Calculated properties

Within r2SCAN+rVV10 with HSE06 band edges, the tetragonal InGaP2(001) [zincblende (100)]/tetragonal BiOI(001) heterojunction is found to have a VBO (InGaP2 relative to BiOI) of 1.96 eV and a CBO (InGaP2 relative to BiOI) of 1.73 eV.

Within r2SCAN+rVV10 with HSE06 band edges, the cubic GaSb(110)/rhombohedral BaTiF6(01-12) heterojunction is found to have a VBO (GaSb relative to BaTiF6) of 6.08 eV and a CBO (GaSb relative to BaTiF6) of 0.0549 eV.

Within r2SCAN+rVV10 with HSE06 band edges, the rhombohedral B6O(01-12)/orthorhombic BiGaO3(001) heterojunction is found to have a VBO (B6O relative to BiGaO3) of 1.08 eV and a CBO (B6O relative to BiGaO3) of 0.941 eV.

Fm-3m Xe(100) on Imma SiB3(010), fit 4 was studied in r2SCAN+rVV10 with HSE06 band edges, where its VBO (Xe relative to SiB3) equals -2.07 eV and its CBO (Xe relative to SiB3) equals 2.71 eV.

Within r2SCAN+rVV10 with HSE06 band edges, the cubic MgSe2(100)/tetragonal BaTiO3(100) heterojunction is found to have a VBO (MgSe2 relative to BaTiO3) of 2.17 eV and a CBO (MgSe2 relative to BaTiO3) of 1.55 eV.

Within r2SCAN+rVV10 with HSE06 band edges, the rhombohedral SnSb2Te4(0001)/cubic Si(111) heterojunction is found to have a VBO (SnSb2Te4 relative to Si) of 0.356 eV and a CBO (SnSb2Te4 relative to Si) of -0.542 eV.

Within r2SCAN+rVV10 with HSE06 band edges, the orthorhombic RuSb2(010)/tetragonal AlInP2(100) [zincblende (110)] heterojunction, coincidence cell 3 is found to have a VBO (RuSb2 relative to AlInP2) of 0.304 eV and a CBO (RuSb2 relative to AlInP2) of -1.36 eV.

Within r2SCAN+rVV10 with HSE06 band edges, the hexagonal MoSe2(0001)/cubic AlP(110) heterojunction is found to have a VBO (MoSe2 relative to AlP) of 1.03 eV and a CBO (MoSe2 relative to AlP) of 0.167 eV.